## reactant complex (RC) of the protolysis Si(OCH3)3(OH)(g) + H2O(g) → Si(OCH3)2(OH)2(g) + CH3OH(g), singlet spin state
ωB97M-V//ωB97X-D3(BJ) results
remark: not checked against measurements
H − H(separated reactants) at 298 K: -30.8 kJ/mol

## N on O's site near the interface of Al2O3 on GaN(0001), 1.8 Å into the amorphous Al2O3 from interface 2, the N face, (000-1), of GaN against Al2O3, at a site bonded to 3 Al
HISS results
remark: one site in one model; includes a wider rearrangement of the stack; the same calculation in HSE06 missed its lab check
trap energy E_T − E_V for the +2/0 transition, with respect to the GaN valence band: 0.90 eV